Computed values

DFT (r2SCAN) run on Y₆Ni₂Sb (#71) finished: width of the hyperbolic region = 0.00 eV, average imaginary part of the interband relative permittivity (800–2500 nm) = 36
DFT (r2SCAN) run on Ag₃BO₃ (#167) finished: basal-plane hole effective mass = 4.0 m0, hole mass parallel to the c-axis = 2.1 m0
DFT (r2SCAN) run on NiPt₆Cu (#123) finished: max. atomic-sphere spin moment ms = 1.08 μB
r²SCAN with spin–orbit coupling run on Rb₂Te (#194) finished: SOC-induced valence-band spin splitting = 0.00 meV, valence-band spin-splitting coefficient α = 0.00 eV Å, conduction-band spin splitting = 0.00 meV, SOC-induced spin-splitting parameter α (conduction band) = 0.00 eV Å
DFT (r2SCAN) run on Ca5PdAu4 (P4/mmm) finished: reflectivity (450 nm) = 48 %, reflectivity (550 nm) = 52 %, reflectivity (633 nm) = 62 %, reflectivity (650 nm) = 64 %
r²SCAN+rVV10 run on AgSn₂Se₄ (#227) finished: plasma frequency ωp = 3.02 eV, root mean square (RMS) electron velocity on the Fermi surface = 4.51 ×10⁵ m/s, ρ0 × λ = 25.7 ×10⁻¹⁶ Ω m²
DFT (r2SCAN) run on Zr₄O (#221) finished: NN Zr–O separation = 2.27 Å, smallest zirconium–zirconium separation d_min = 3.22 Å
r²SCAN with spin–orbit coupling run on CaRhF₆ (#149) finished: magnetocrystalline anisotropy K = -7.61 MJ/m³, magnetocrystalline energy = -5.4 meV per magnetic atom